methylated amorphous SiO2 (a model of SiOCH), with 2.8 Si-CH3 and 1.4 OH per nm², reaction O-H* + Ru(EtCp)2 → O-Ru(EtCp)* + EtCpH (Ru(EtCp)2 = bis(ethylcyclopentadienyl)ruthenium) at a full inhibitor layer of pivalic acid (bound by tBuCOOH + OH* → C5H9O2* + H2O; 0.7 per nm²), 1.45 nm² cell; ωB97M-V//r2SCAN+rVV10 (remark: not checked against measurements; one patch of a glass that a learned potential made; the slab may have a lower form); transition-state energy (relative to the separated reactants): 2.01 eV; activation barrier (from the adsorbed state): 2.87 eV; shift of the transition-state energy by the inhibitor (inhibited less uninhibited surface, each at its best site): 0.57 eV; reaction energy (from the separated reactants to the adsorbed products): 1.14 eV; reaction energy (from the separated reactants to the separated products): 2.39 eV